Computed values

| Formula | Symmetry | System | Theory | Remark | Result |
|---|---|---|---|---|---|
| Au2In3Sb5 | C2/m | - | TM | - | density of states within about 0.4 eV of the Fermi level 0.529 states/eV per atom |
| IrPt8 | I4/mmm | (110) surface, 17.6 Å film | r2SCAN | - | surface energy 2.00 J/m2 |
| Ga2ZnLa2 | C2/m | - | r²SCAN+SOC | doubtful: it includes the strain energy of another functional's geometry | energy of formation -0.64 eV/atom |
| Al3CuMg3Ge2(10-10) surface | P-62m | 5.8 Å thick | HSE06 | doubtful: it includes the strain energy of another functional's geometry | surface energy 1.00 J/m2 |
| CrBiS3 | P-1 | Ti_Bi defect, 1/6 substitution | TASK | - | net spin moment of the cell 19 μB; largest spin moment on one atom 3.452 μB |
| AlCo2Ge2 | P-3m1 | Vac_Co⁰ defect, 30-atom supercell | r2SCAN | - | density of states within about 0.4 eV of the Fermi level 0.371 states/eV per atom |
| Ge2SbSe3 | P-1 | Sb_i⁰ defect, 36-atom supercell | mBEEF | - | density of states within about 0.4 eV of the Fermi level 0.166 states/eV per atom |
| In2AgAuNi | P3m1 | Ag_i⁰ defect, 30-atom host supercell, chemical potentials taken from the elemental phases | HSE06 | doubtful: it includes the strain energy of another functional's geometry | defect formation energy 0.18 eV |
| Al7Rh2Ru5 | P2/m | Cu_Ru defect (site 2 of 3), 1/10 substitution | PET-MAD-S 1.6 (machine-learned potential) | - | substitution energy 0.14 eV |
| AgPt3La4 | Pmm2 | Au_Ag defect, 1/4 substitution | r²SCAN+rVV10 | - | density of states within about 0.4 eV of the Fermi level 0.762 states/eV per atom |
| Ga2FeZr6 | P-62m | Fe_Zr⁰ defect (14-fold site), 27-atom host supercell, chemical potentials taken from the elemental phases | r2SCAN | doubtful: the cells may be in different spin or electronic states, so their differences needn't come from the stated change | defect formation energy 0.72 eV |
| GaNi2GeO6 | R3 | Vac_O⁰ defect (site 1 of 2), 40-atom host supercell, chemical potentials taken from the elemental phases | PBEsol | - | defect formation energy 3.26 eV |
| SnSi5 | Cmc21 | Sn_i⁰ defect, supercell of 36 atoms, under tin-rich conditions | r2SCAN | - | defect formation energy 1.68 eV |
| LaKS2(11-20) surface | R-3m | 12.7 Å thick | optB88-vdW | - | electron affinity 2.28 eV |
| Co2Fe6N(101) surface | I4/mmm | 8.2 Å thick | HSE06 | - | net moment 2.47 μB/atom |
| La6PtSe3S2 | P-1 | - | r²SCAN+D3(BJ)-ATM | - | density of states within about 0.4 eV of the Fermi level 0.588 states/eV per atom |
| Zn2Ni4Ti3Hf3 | I4/mmm | - | GAM | doubtful: it includes the strain energy of another functional's geometry | energy of mixing from Ti3Ni2Zn and Hf3Ni2Zn in the P4/mmm structure 15.43 meV/atom |
| SnGe2SiSe7S | P1 | - | HSE06 | - | elastic Debye temperature 182.2 K |
| WTi3C4 | I4/mmm | V substituting for W, 1 in 4 | SevenNet-l3i5 (machine-learned potential) | - | substitution energy -0.42 eV |
| Ba4PdAg3 | Pmm2 | Pt substituting for Pd, 1 in 4 | PBEsol | - | substitution energy -0.42 eV |
| Zn11Sr | I41/amd | Cd_Zn defect (site 1 of 3), 1/22 substitution | r²SCAN+SOC | doubtful: it includes the strain energy of another functional's geometry | substitution energy 0.00 eV |
| HgCd4SeTe4(010) surface | Cm | 9.1 Å thick | PET-MAD-S 1.6 (machine-learned potential) | - | surface energy 0.26 J/m2 |
| MoW2Ta | Pmmm | Vac_W⁰ defect (next to 4 Mo and 4 W), 32-atom host supercell, chemical potentials taken from the elemental phases | BEEF-vdW | doubtful: it includes the strain energy of another functional's geometry | defect formation energy 4.56 eV |
| Zn7S3Te4 | Imm2 | - | r2SCAN | - | volume 24.4 Å³/atom |